Calculated properties

Calculations on Si: the Si(001) surface with 1 Cl and 2 Ge added, structure 4edf49 with r2SCAN yield a ΔE vs. initial structure of -1.47 eV.